Calculated properties

When monoclinic Pb2ZnBeAs4 (C2, monoclinic) is calculated with DFT (PBEsol), the energy relative to the I-42m order is -3.415 meV/atom.
We ran GAM on orthorhombic CaCu2GeTe4 (Ama2, orthorhombic) (remark: doubtful: it includes the strain energy of another functional's geometry) and found that its energy relative to the I-42m order is 149.5 meV/atom.